When LiInOTe [Pmm2] is calculated with LDA, the DOS within ~0.4 eV of EF is 0.202 states/eV per atom. When Ti3WCN [Imm2] is calculated with PBE, the DOS within ~0.4 eV of EF is 0.509 states/eV per atom. We ran PBE on cubic perovskite BaNbO3 [Pm-3m] and found that its DOS within ~0.4 eV of EF is 0.260 states/eV per atom, its VRH shear modulus G is 88.85 GPa, its E_VRH is 226.9 GPa, its C11 is 312.5 GPa, its C12 is 97.97 GPa and its C44 is 78.33 GPa. When a neutral missing carbon atom (v_C) (site 5 of 6) in C6Ge2Si7Sn [Pm] (32-site supercell) is calculated with GFN1-xTB (tight binding), the DOS within ~0.4 eV of EF is 0.109 states/eV per atom.